1. olivine lithium iron(II) phosphate: HSE06+D3 (remark: D3 may have made this false) high-frequency dielectric constant ε_∞ 2.94
2. B1 sodium bromide, structure relaxed with r2SCAN+rVV10: PBEsol (remark: on the structure from r²SCAN+rVV10) high-frequency dielectric constant ε_∞ 2.96; vs experimental value: electronic permittivity = 2.6 (table mostly at 300 K)
3. tremolite Ca2H2Mg5O24Si8, structure relaxed with r2SCAN+D4: r2SCAN high-frequency dielectric constant ε_∞ 2.64
4. zinc-blende ZnS (F-43m, no. 216), at the r2SCAN geometry: HSE06 (remark: on the structure from r²SCAN) high-frequency dielectric constant ε_∞ 5.14; vs experimental value: electronic permittivity = 5.14 (zincblende)
5. scheelite SrWO4 (I41/a): revPBE high-frequency dielectric constant ε_∞ 3.32
6. wolframite-type magnesium wolframate (P2/c, no. 13), structure relaxed with r2SCAN+rVV10: r2SCAN high-frequency dielectric constant ε_∞ 4.12
7. barium pentatitanate (BaTi5O11) (P21/c, no. 14): revPBE high-frequency dielectric constant ε_∞ 5.75
8. perovskite dysprosium ferrite: revPBE+D3 high-frequency dielectric constant ε_∞ 11.2